NaLi2VS4 (space group I-42m, tetragonal)
functional: r²SCAN
in-plane (ab) hole effective mass: 1.5 m0
hole effective mass along c: 2.6 m0

Cu2P7 (space group C2/m, monoclinic)
functional: r²SCAN
m_h* (21° from c): 0.41 m0
hole mass 21° off the bc-plane normal: 0.72 m0
hole effective mass along [010]: 0.78 m0